Calculated properties

LDA predicts that VCo3S4 in P-43m has an aggregate compressional wave velocity VP of 4.913 km s⁻¹, a polycrystalline shear wave velocity of 2.366 km s⁻¹ and a θD^el of 316.8 K.